DFT results

compound  space group  method  result  expt.
S₄Se₂Ti₃  P3m1, No. 156  rVV10  density of states within about 0.2 eV of the Fermi level 0.249 states/eV per atom  -
AlAs₂GaIn₂Sb₂  Pm, No. 6  optB88-vdW  volume 30 Å³ per atom  -
C16 RhZr₂  -  LDA (VWN)  calculated band gap 0.0 eV  band gap = 0 eV (a metal, no gap)
Ru₃Si₂Zr  P6/mmm, No. 191  DFT (r2SCAN)  energy of formation -0.6 eV per atom  -